[PBEsol+SOC] FeB-type hafnium monosilicide (Pnma): electronic DOS in a window of about ±0.4 eV centered on the Fermi energy = 0.258 states/eV per atom